## Si-doped Σ11(332)[1-10] symmetric tilt grain boundary in bcc W, on W sites, solute coverage 1.06 atoms/nm²
r2SCAN + Landauer transport results
remark: this method missed its lab check on pure metals' clean boundaries; may not be converged
change in specific resistance relative to the clean grain boundary: -0.26 fΩ m²
resistance-area product: 1.48 fΩ m²
average probability of electron reflection: 55.5 %
area-normalized Landauer conductance: 0.3739 ×10¹⁵ S/m²